## 2H-aluminum nitride, Sc–N complex (Sc_Al–N_i), charge +2, spin 1/2, about Cs symmetry, nucleus: Sc with 6 N at 2.00 to 2.34 Å, part of the defect, 2.33 Å from the atom with the most spin
HSE06 hybrid DFT results
remark: transition-metal guests' couplings missed their lab check
isotropic ⁴⁵Sc hyperfine coupling constant A_iso: -14.4 MHz
axial anisotropic part b of the scandium-45 hyperfine tensor (A∥ = a + 2b): 1.25 MHz